Calculated properties

When a shorted capacitor of polar (Pca21) Hf0.5Zr0.5O2 (111) between Rh(111) electrodes (6 cation planes thick, ordered alloy, fcc Rh strained to fit the film, abrupt single-domain model, polarization counted from cubic fluorite, with 1 O removed for each outermost cation at its top interface, polarized away from the top interface) is calculated with HSE06 band edges on the r2SCAN+rVV10 line-up (remark: this method missed its lab check), the electron SBH at the interface on the tail side of the polarization vector is 2.07 eV, the Schottky barrier for electrons Φ$_{Bn}$ (P toward the contact) is 2.53 eV, the E$_{F}$ − E$_{V}$ at the interface that the polarisation points away from is 3.67 eV and the φ$_{Bp}$ at the interface where P points from the film into the electrode is 3.22 eV.
We ran ωB97M-V/SMD//B3LYP-D4 on the wet-etch step in which aqueous H$_{2}$O$_{2}$ breaks the Sc-O bond of the Sc$_{2}$O$_{3}$ cluster model ScCl$_{2}$(H$_{2}$O)-OSc(OH)$_{2}$(H$_{2}$O) while keeping its own O-O bond (3 additional explicit water molecules, 1 M etchant, pathway in which the metal first binds the incoming group) (remark: this method missed its lab check; includes the metal's uptake of water; the metal may hold too few waters; forms with a further bridge, which can be much lower, were left out) and found that its E$_{elec}$(RC) rel. to isolated reactants is -161.8 kJ mol⁻¹, its electronic energy of the first saddle point (Sc–O bond formation) measured from the separated reactants is -160.6 kJ mol⁻¹, its electronic energy of INT1 (scissile bond intact, new group other than water bound to the metal) relative to the isolated reactants is -175.1 kJ mol⁻¹, its relative electronic energy of TS2 (H transfer, separated reactants as zero) is -171.1 kJ mol⁻¹, its ΔE$_{el}$ of INT2 vs. separated reactants (scissile bond intact, new non-aqua ligand on the metal) is -191.5 kJ mol⁻¹ and its electronic energy of the third transition state relative to the separated reactants (Sc-O forms, Sc-O breaks and H transfer) is -134.1 kJ/mol.
We ran DD-PBE0 on HSE06 geometries on As on N's site next to Fe on Ga's site in wurtzite GaN (P63mc) (charge +1, spin 2, about C3v symmetry, nucleus: Ga with 3 N at 1.92 to 1.93 Å and 1 As at 2.32 Å, 3.83 Å from the atom with the most spin, mean of 3 alike) (remark: may be spin-contaminated; the isotropic part lacks core polarization) and found that its Fermi contact term for ⁶⁹Ga is 7.47 MHz and its Ga-69 dipolar hyperfine constant A$_{dip}$ (A∥ = A$_{iso}$ + 2A_dip) is 1.03 MHz.
We ran hybrid DFT (HSE06) on a pair made of a substitutional C impurity at the O site and a substitutional Y impurity at the Al site in corundum (Al$_{2}$O$_{3}$) (charge +1, spin 1/2, about C1 symmetry, nucleus: Y with 6 O at 2.06 to 3.06 Å and 1 C at 2.49 Å, part of the defect, 2.49 Å from the atom with the most spin) (remark: a lower, rearranged state exists) and found that its N↑ − N↓ in the atom's Voronoi cell is 0.042 electrons, its net s-electron spin within the atom's projector augmented-wave sphere is 0.004 electrons, its p-projected spin magnetization within the atom's PAW sphere is 0.025 electrons, its N$_{d}$↑ − N$_{d}$↓ in the atom's PAW sphere is 0.040 electrons and its atomic f spin population ρ$_{f}$ (PAW sphere) is 0.007 electrons.
When the band of the Mo-F stretch of F bonded to Mo (one mode per cell) at the reacting site after the step MoF6 → MoF5* + F* on clean Rh(111) surface (computational cell 1.0 nm² in area) is calculated with DFT-PBEsol (remark: not checked against measurements; the product may have lower forms), the IR intensity per cell with the field normal to the surface is 76 km/mol.
When self-trapped holes (a peroxide at charge +2) in amorphous InGaZnO4 (cooled at 270 K/ps) (on atoms within a few Å of an O site at the top of the valence band, originally bonded to Zn at 1.94 Å, Zn at 1.99 Å, Zn at 2.00 Å, In at 2.22 Å) is calculated with DD-PBE0 (remark: a learned potential made the glass; not checked against measurements, and a related check on crystals missed; one site in one model), the (0/2+) level's depth below the conduction band minimum is 1.69 eV and the (0/2+) level relative to the valence band maximum is 1.89 eV.
We ran r2SCAN with HSE06 band edges + a polaron self-interaction correction on a substitutional Sc impurity at the Ti site in rhombohedral BaTiO$_{3}$ (remark: a charge may not be stable; this method missed its lab check on levels) and found that its ZPL (e⁻ capture at q = 0) is 3.50 eV, its Franck–Condon shift for electron capture at charge 0 is 0.89 eV, its average phonon energy for electron capture in charge state 0 is 56 meV, its lower-bound estimate of the Huang–Rhys parameter S for electron trapping in charge state 0 is 15.9, its classical energy barrier to non-radiative electron capture by the defect in charge state 0 is 1.93 eV and its emission FWHM at 300 K for electron capture in charge state 0 is 0.59 eV.
When a C atom (in C6H16NSi; bonded to 3 H and C; one of 4 alike) of reacted SiH3(NiPr2) (split into C6H16NSi (on Cu and O) and H (on Cu)) on clean Cu$_{2}$O(111) surface (areal coverage of 0.81 per square nanometer) is calculated with HSE06 ΔSCF on r2SCAN+rVV10 geometries (remark: its lab check passed, but had no case like this; another termination may be more stable; the surface is metastable, as it has a lower form; includes a rearrangement of the slab; other products may be lower), the C 1s BE (vs. E$_{vac}$ of the adsorbate-free surface, one-point calibration to experiment) is 290.16 eV.
We ran r2SCAN on r2SCAN+rVV10 geometries on 2H-MoTe$_{2}$ (space group P63/mmc) with Sn replacing 4.17% of the Mo atoms (5.4×10²⁰ cm⁻³) (non-SOC calculation, bulk layered phase, ordered array of charge-neutral dopants, undoped lattice constants from r2SCAN+rVV10) (remark: not checked against measurements) and found that its shift on doping of the fourth-lowest level into which the conduction band edge splits (majority spin) is 0.271 eV and its spectral weight of the fourth-lowest level into which the conduction band edge splits (majority spin) is 18 %.
We ran DFT (r2SCAN) on interstitial fluorine at the (113)[1$\bar{1}$0] Σ11 symmetric tilt grain boundary of fluorite NiSi$_{2}$ (0.72 nm² per solute atom) (remark: not checked against measurements; the cut leaves faces that lie above the crystal's plain ones) and found that its change in Griffith work of interfacial separation per solute atom (Rice-Wang, negative if embrittling), solute at the energetically preferred site on either fracture surface is -1.00 eV and its change in work of separation per unit area (solute at its most stable site on either fracture surface) is -0.22 J m-2.
When the reaction of F⁻ with the GeH(GeH$_{3}$)F–H cluster model of Ge that breaks the Ge–H bond in water (3 extra explicit H2O, [etchant] = 1 M, associative pathway) is calculated with ωB97M-V/SMD//B3LYP-D4 (remark: this method missed its lab check), the ΔG(separated reactants → intermediate adduct) at 25 °C is 20.5 kJ mol⁻¹ and the ΔG$_{PC}$ relative to isolated reactants (T = 25 °C) is 0.3 kJ mol⁻¹.
When vacancy-mediated migration of Bi in hexagonal niobium nitride (NbN) (P$\bar{6}$m2) (replacing nitrogen, with a nitrogen-site vacancy as its partner) is calculated with RPBE on r2SCAN geometries (remark: the same calculation in r2SCAN missed its lab check; an upper bound), the Q at fixed vacancy concentration is 3.19 eV.
We ran optB88-vdW//rev-vdW-DF2 on the reaction Pt(MeCp)(CH3)2* → Pt(CH3)2* + (MeCp)* on Si-terminated PtSi(011) (axes b < a < c) (remark: the same calculation in rev-vdW-DF2 missed its lab check) and found that its forward activation barrier from the adsorbed reactant is 0.33 eV.
We ran hybrid DFT (HSE06) on a pair made of a substitutional Mg impurity at the Ga site and a substitutional Mg impurity at the Ga site in monoclinic Ga$_{2}$O$_{3}$ (charge +1, spin 3/2, on the Ga site with 6 O at a mean 2.00 Å and the Ga site with 6 O at a mean 2.00 Å, about C1 symmetry, nucleus: O with 2 Ga at 1.91 to 2.12 Å and 1 Mg at 2.15 Å, with the most spin) and found that its smallest-magnitude principal value of the ¹⁷O hyperfine tensor is 25.8 MHz, its ¹⁷O principal hyperfine coupling constant (middle by magnitude) is 26.5 MHz, its ¹⁷O A-tensor eigenvalue of largest magnitude is -104 MHz and its core correction A$_{1c}$ to the ¹⁷O Fermi-contact hyperfine coupling is 36.9 MHz.
We ran transition-state theory with Eckart tunneling on ωB97M-V//ωB97X-D3(BJ) on the vapor-phase abstraction reaction of Sn(CH$_{3}$)$_{4}$ with chlorine atoms producing Sn(CH$_{2}$)(CH$_{3}$)$_{3}$ and HCl and found that its log10 of the reaction efficiency k/k$_{coll}$ at 100 °C in the high-pressure limit is -0.4, its log10 of the reaction efficiency k/k$_{coll}$ at 200 °C in the high-pressure limit is -0.7, its log10 of the reaction efficiency k/k$_{coll}$ at 300 °C in the high-pressure limit is -0.9 and its log10 of the reaction efficiency k/k$_{coll}$ at 400 °C in the high-pressure limit is -1.0.
We ran HISS on Sc on Ce's site in ceria (CeO2) (Fm-3m) (net spin 2 μB at charge +1 and 1 μB at charge 0) (remark: the same atoms are lower as another defect; the carrier changes its orbital on the way; such barriers missed their lab check, and real ones can be far lower) and found that its ΔE$_{b}$ for e⁻ capture (Marcus), initial charge state +1 is 0.63 eV and its Marcus hole-capture barrier, q = 0 is 0.00 eV.
We ran PBEsol on rescaled r2SCAN geometries on Ar trapped at a vacancy of Al in cubic Co-Al compound CoAl (Pm$\bar{3}$m) (8 Co and 6 Al around the argon atom) (remark: not checked against measurements; run without spin, though r2SCAN would give the crystal moments; the small cell strains the interstitial, raising its energy) and found that its interstitial Ar–vacancy binding energy without zero-point correction (positive = attractive) is 6.70 eV and its Ar–vacancy binding energy (relative to interstitial Ar, positive for attraction, with r2SCAN ZPE correction) is 6.73 eV.
We ran HISS on interstitial O near the interface of HfO$_{2}$/SiO$_{2}$ on Si(110) (0.0 Å into the amorphous SiO2 from interface 1, the upper (110) face of Si against SiO2, bonded to 2 Si at charge +2, bonded to 2 Si at charge 0, Fermi level at the VBM of Si, against O2 molecules) (remark: one site in one model; not checked against measurements) and found that its formation energy for a defect charge of 0 is -4.42 eV.
We ran r2SCAN with HSE06 band edges on a substitutional F impurity at the P site in tetragonal ordered In$_{0.5}$Al$_{0.5}$P (P$\bar{4}$m2) (remark: such peaks were too low in GaN) and found that its emission peak energy for radiative electron capture in charge state +2 is 0.88 eV.
When the transition state of the gas-phase ligand exchange Rh(Me-amd)(CO)2 + AlCl3 → RhCl(CO)2 + Al(Me-amd)Cl2 (singlet path, step 1 of 2; Me-amd: N,N'-dimethylacetamidinate) is calculated with ωB97X-D3(BJ), the absolute frequency of the imaginary mode is 76 cm⁻¹ and the Hirshfeld charge of the first reactant fragment is 0.30 e.
When a shorted capacitor of wurtzite AlN (0001) between Pd(001) electrodes (8 cation planes thick, fcc Pd strained to fit the film, abrupt single-domain model, planes counted from the interface that the polarization points away from) is calculated with r2SCAN+rVV10 (remark: not checked against measurements), the out-of-plane polar off-centering of cations relative to anions in cation plane 1 is 0.51 Å, the out-of-plane polar off-centering of cations relative to anions in cation plane 2 is 0.58 Å, the out-of-plane polar off-centering of cations relative to anions in cation plane 3 is 0.58 Å, the out-of-plane polar off-centering of cations relative to anions in cation plane 4 is 0.58 Å, the out-of-plane polar off-centering of cations relative to anions in cation plane 5 is 0.58 Å and the out-of-plane polar off-centering of cations relative to anions in cation plane 6 is 0.58 Å.
We ran r2SCAN+rVV10 on Nd/Ta co-substituted anatase TiO$_{2}$ with 1 Nd and 1 Ta on the Ti sublattice per 16 f.u. (lowest-energy configuration found, zero stress, space group P1) (remark: not checked against measurements) and found that its average distance from Ti to its bonded neighbors is 1.941 Å, its effective coordination number of Ti is 5.7, its average distance from Nd to its bonded neighbors is 2.274 Å, its effective coordination number of Nd is 5.8, its average distance from Ta to its bonded neighbors is 1.979 Å and its effective coordination number of Ta is 5.9.
When a single Sb adatom on monolayer WSe2 is calculated with transition-state theory on rev-vdW-DF2 with r2SCAN+rVV10's prefactor (remark: the same calculation in r2SCAN+rVV10 missed its lab check on barriers; only a scale, as the barrier is under 3 kT), the jump rate per path along the easiest diffusion direction at 25 °C is 1.9e+11 s⁻¹, the jump rate per path along the easiest diffusion direction at 100 °C is 2.2e+11 s⁻¹, the jump rate per path along the easiest diffusion direction at 250 °C is 2.6e+11 s⁻¹ and the jump rate per path along the easiest diffusion direction at 400 °C is 2.9e+11 s⁻¹.
When a pair made of a substitutional C impurity at the Si site and a substitutional Ge impurity at the Si site in β-Si$_{3}$N$_{4}$ (total magnetic moment 0 μB for q = -2 and 1 μB for q = -3, metastable configuration at q = -2) is calculated with hybrid DFT (HSE06) (remark: one charge is never the lowest (negative U); one vibration describes it poorly; from an extrapolated curve; such barriers missed their lab check, and real ones can be far lower), the ΔE$_{b}$ for e⁻ capture (Marcus), initial charge state -2 is 0.33 eV.
We ran HSE06 on r2SCAN geometries on a Zn atom (bonded to 4 O; 3.44 Å from the defect) at an O vacancy holding two H (charge 0; as two H on metals; the missing O was bonded to 2 In and 1 Ga; nearest metals Ga at 1.8 Å, In at 2.1 Å, In at 2.5 Å, Ga at 3.0 Å and Zn at 3.0 Å) in amorphous indium gallium zinc oxide with an atomic ratio of In:Ga:Zn = 2:3:1 (remark: such values missed their lab check; a learned potential made the glass) and found that its ⁶⁷Zn NQCC (C_Q) is 6.9 MHz.
When a substitutional Sn impurity at the C site in hexagonal Ti$_{3}$SiC$_{2}$ (P6$_{3}$/mmc) is calculated with RPBE on r2SCAN geometries (remark: not checked against measurements), the Sn impurity formation energy, referenced to bulk Sn and diamond is 7.06 eV.
We ran PBEsol ΔSCF on r2SCAN geometries on Mg on In's site next to Mg on In's site in bixbyite In2O3 (Ia-3) (charge 0, on the In site with 6 O at 2.13 to 2.23 Å, atom: Mg with 5 O at 1.98 to 2.15 Å, part of the defect) (remark: such values missed their lab check, which had only other elements; the frozen core may make Mg's shifts 10 to 20% too large) and found that its Mg 2p XPS chemical shift vs. Mg on the In site (q = -1) is 0.31 eV.
When a Ga atom (bonded to 4 O; 2.58 Å from the defect) at an O vacancy (charge +2; the missing O was bonded to 3 Ga; nearest metals Ga at 2.1 Å, Ga at 2.6 Å, Ga at 2.7 Å, Ga at 2.9 Å and Ga at 3.8 Å) in amorphous ternary oxide containing gallium and zinc in a mole ratio of 5 to 1 is calculated with DFT (r2SCAN) (remark: not checked against measurements; a learned potential made the glass; includes a lasting rearrangement of the glass; without the cell's charged background, about 0.2 eV higher per unit of positive charge; with the core hole its sign may differ), the Ga 1s XPS binding energy shift (initial-state approximation) referenced to the mean of all Ga sites in the defect-free film is 0.87 eV and the initial-state contribution to the Ga 1s binding energy shift, referenced to the same atom with no defect present is 0.51 eV.
We ran a mean-field microkinetic model on r2SCAN+rVV10//rev-vdW-DF2 (worse than guessing on published processes) on thermal ALD of ZrAl3 on Al-terminated D023-ZrAl3(110) from Zr(N(CH3)2)4, then Al(CH3)2Cl, then H2 (doses: 10 Pa for 2 s then 100 Pa for 10 s then 100 Pa for 10 s, with 5 s purges) (remark: this model missed its lab check; growth from the precursor alone may be false; the model has no sink for the precursor's carbon, so any that stays limits growth; saturation is unsure, as dense layers rebuild the surface; growth, with solid C favoured; the co-reactant alone keeps depositing its own metal) and found that its net growth per cycle of aluminum at a deposition temperature of 300 °C is 1.6 atoms/nm² and its net growth per cycle of zirconium at a deposition temperature of 300 °C is 0.54 atoms/nm².
We ran PBEsol on r2SCAN geometries on interstitial Ir in amorphous MgSiO$_{3}$ (total charge +1, E$_{F}$ halfway between the band edges, sample mean over cells with the metal at each cell's lowest-energy site) (remark: not checked against measurements; a learned potential made the glass; the glass settled further in some cells) and found that its solution energy relative to bulk Ir is 4.84 eV and its solution energy with a gas-phase Ir atom as reference is -3.53 eV.
When a pair made of a substitutional C impurity at the Si site and a substitutional S impurity at the O site in alpha-quartz SiO$_{2}$ (P3$_{2}$21) (charge +1, spin 1/2, about C1 symmetry, nucleus: S with 1 Si at 2.09 Å, part of the defect and with the most spin) is calculated with r2SCAN on HSE06 geometries (remark: the isotropic part lacks core polarization), the isotropic ³³S hyperfine constant is 37.7 MHz and the anisotropic ³³S hyperfine parameter b (A∥ = a + 2b) is 81.5 MHz.
When polar orthorhombic (Pca21) ZrO2 with Ge on 3.12% of the cation sites and Ce on 3.12% of the cation sites (stress-free, one quasi-random Zr30GeCeO64 cell) is calculated with r2SCAN+rVV10, the theoretical density is 6.051 g/cc and the effective IR-active phonon frequency is 299 cm⁻¹.